{"formula": "partially I-substituted Ge(111):H (one H per top Ge atom, 0.8 H nm⁻² exchanged for I)", "case": "lateral cell area of 1.25 nm²", "xc": "r²SCAN+rVV10", "remark": "from a provisional projection", "ICOHP_avg,before of retained Ge–Ge back bonds for surface Ge that ends up bonded to 1 added I [eV]": -5.29, "final-state average ICOHP of the unbroken back bonds to Ge of surface Ge atoms having 1 added I neighbors [eV]": -5.26}